SiH3SiH2SiH2 adsorbed on Si-terminated Mo3Si(110) precovered with 3.7 PF3 per nm², 1.35 nm² cell / RPBE//rev-vdW-DF2 (remark: the same calculation in rev-vdW-DF2 missed its lab check on clean surfaces; an adsorbate has partly split) / coverage-induced change in adsorption energy from the clean surface (positive if weaker): 1.35 eV
PF3 adsorbed on Ru/Si-terminated CsCl-type RuSi(110) precovered with 14.4 Si per nm², surface cell area 0.97 nm² / r2SCAN+rVV10//rev-vdW-DF2 (remark: the same calculation in rev-vdW-DF2 missed its lab check on clean surfaces; an adsorbed state may be short-lived; it binds differently on the clean surface) / coverage-induced change in adsorption energy from the clean surface (positive if weaker): 1.62 eV
CH3CHOH(ads) on Ru(0001) with an initial acetylacetonate coverage of 2.5 per nm², 1.59 nm² cell, acac: acetylacetonate / RPBE//rev-vdW-DF2 (remark: the same calculation in rev-vdW-DF2 missed its lab check on clean surfaces; the clean surface's cell may differ in width) / coverage-induced change in adsorption energy from the clean surface (positive if weaker): 0.35 eV
TaBr5 on Si-terminated TaSi2(10-12) with 6.5 I atoms per nm² preadsorbed, surface cell area 1.53 nm² / r2SCAN+rVV10//rev-vdW-DF2 (remark: the same calculation in rev-vdW-DF2 missed its lab check on clean surfaces; the surface itself rearranges; an adsorbed state may be short-lived; the search may have missed a lower arrangement of the layer; the clean surface was searched harder than the layer; it binds differently on the clean surface) / coverage-induced change in adsorption energy from the clean surface (positive if weaker): 1.49 eV
adsorbed HCO on a molybdenum (321) surface already covered with 1.2 ethylbenzene molecules per square nanometer, 1.67 nm² cell, PhEt: ethylbenzene / rev-vdW-DF2 (remark: this method missed its lab check on clean surfaces; the clean surface's cell may differ in width) / coverage-induced change in adsorption energy from the clean surface (positive if weaker): 0.01 eV
Ir(acac)3 on the Zn-covered Ir(111) surface (Zn coverage 15.5 nm⁻²), 1.61 nm² cell, acac: acetylacetonate / optB88-vdW//rev-vdW-DF2 (remark: the same calculation in rev-vdW-DF2 missed its lab check on clean surfaces; the clean surface was searched harder than the layer; it binds differently on the clean surface) / coverage-induced change in adsorption energy from the clean surface (positive if weaker): 1.51 eV
SiH2CH3/(CH3)3CN-covered tetragonal MoSi2(112) (Si-terminated, 2.4 (CH3)3CN/nm²), surface cell area 1.65 nm² / optB88-vdW//rev-vdW-DF2 (remark: the same calculation in rev-vdW-DF2 missed its lab check on clean surfaces; the clean surface's cell may differ in width) / coverage-induced change in adsorption energy from the clean surface (positive if weaker): 0.53 eV
Cu(hfac)(vtms) adsorbed on Al-terminated θ-CuAl2(001) precovered with 1.6 hfac per nm², 1.83 nm² cell, hfac: hexafluoroacetylacetonate, vtms: vinyltrimethylsilane, SiC5H12 / rev-vdW-DF2 (remark: this method missed its lab check on clean surfaces; the surface itself rearranges; the layer rearranges into a higher form than its reference, and a lower one may exist; it may split as it lands; it binds differently on the clean surface) / coverage-induced change in adsorption energy from the clean surface (positive if weaker): 0.85 eV
N2 adsorbed on Rh(111) precovered with 1.9 acac per nm², 1.57 nm² cell, acac: acetylacetonate / optB88-vdW//rev-vdW-DF2 (remark: the same calculation in rev-vdW-DF2 missed its lab check on clean surfaces; the clean surface's cell may differ in width) / coverage-induced change in adsorption energy from the clean surface (positive if weaker): -0.08 eV
Ti(CH3CH(CH3)O)4 adsorbed on Si-terminated C54-TiSi2(111) precovered with 3.3 N(CH3)2 per nm², surface cell area 1.82 nm² / optB88-vdW//rev-vdW-DF2 (remark: the same calculation in rev-vdW-DF2 missed its lab check on clean surfaces; it binds differently on the clean surface) / coverage-induced change in adsorption energy from the clean surface (positive if weaker): 0.97 eV
SiH3SiH2SiH2 adsorbate on the Si termination of CoSi2(111) with an existing PF3 adlayer (1.8 PF3 nm⁻²), surface cell area 1.12 nm² / optB88-vdW//rev-vdW-DF2 (remark: the same calculation in rev-vdW-DF2 missed its lab check on clean surfaces; a pose with a barely broken bond is lower; an adsorbed state may be short-lived) / coverage-induced change in adsorption energy from the clean surface (positive if weaker): 0.06 eV
SiH3SiH2SiH2 on Si-terminated NiSi2(111) with 8.7 Cl atoms per nm² preadsorbed, surface cell area 1.15 nm² / r2SCAN+rVV10//rev-vdW-DF2 (remark: the same calculation in rev-vdW-DF2 missed its lab check on clean surfaces; the surface itself rearranges; the layer rearranges into a higher form than its reference, and a lower one may exist; an adsorbed state may be short-lived) / coverage-induced change in adsorption energy from the clean surface (positive if weaker): 1.52 eV
HF on Al-terminated RuAl(100) with 14.9 F atoms per nm² preadsorbed, surface cell area 1.07 nm² / r2SCAN+rVV10//rev-vdW-DF2 (remark: the same calculation in rev-vdW-DF2 missed its lab check on clean surfaces; the surface itself rearranges; an adsorbed state may be short-lived) / coverage-induced change in adsorption energy from the clean surface (positive if weaker): -0.03 eV
AlCl3 adsorbed on Al/Ni-terminated NiAl(110) precovered with 2.4 dmap per nm², 1.64 nm² cell, dmap: 1-dimethylamino-2-propoxide / optB88-vdW//rev-vdW-DF2 (remark: the same calculation in rev-vdW-DF2 missed its lab check on clean surfaces; the layer has a lower arrangement that the search missed; the clean surface's cell may differ in width) / coverage-induced change in adsorption energy from the clean surface (positive if weaker): -0.48 eV
adsorbed AlH(CH3)2 on Al3Sc(111) (mixed Al/Sc termination, N(CH3)2 precoverage 4.3 nm⁻²), surface cell area 1.16 nm² / RPBE//rev-vdW-DF2 (remark: the same calculation in rev-vdW-DF2 missed its lab check on clean surfaces; an adsorbed state may be short-lived; it binds differently on the clean surface) / coverage-induced change in adsorption energy from the clean surface (positive if weaker): 0.48 eV
SiH2I adsorbed on Si-terminated NbSi2(10-12) precovered with 3.9 N(CH3)2 per nm², 1.53 nm² cell / rev-vdW-DF2 (remark: this method missed its lab check on clean surfaces; the layer rearranges into a higher form than its reference, and a lower one may exist; a bond is so stretched that an adsorbate may be little more than its pieces) / coverage-induced change in adsorption energy from the clean surface (positive if weaker): 0.62 eV
CH2C(CH2)NC adsorbate on delta-Ni2Si(100) indexed with b < a < c, Ni termination, precovered with SiCl at 8.6 nm⁻², surface cell area 1.05 nm² / RPBE//rev-vdW-DF2 (remark: the same calculation in rev-vdW-DF2 missed its lab check on clean surfaces; the layer has a lower arrangement that the search missed; it binds differently on the clean surface) / coverage-induced change in adsorption energy from the clean surface (positive if weaker): 2.73 eV
Al(C2H5)3 adsorbed on Al/Co-terminated CoAl(110) precovered with 4.4 C2H5 per nm², 0.91 nm² cell / rev-vdW-DF2 (remark: this method missed its lab check on clean surfaces; an adsorbed state may be short-lived; it may split as it lands; it binds differently on the clean surface) / coverage-induced change in adsorption energy from the clean surface (positive if weaker): 1.00 eV